## Br2F4KSb in P4_2/m
DFT (r2SCAN) results
avg. Bader charge (K): 0.91 e
avg. Bader charge (Sb): 2.92 e
avg. Bader charge (Br): -0.45 e
avg. Bader charge (F): -0.73 e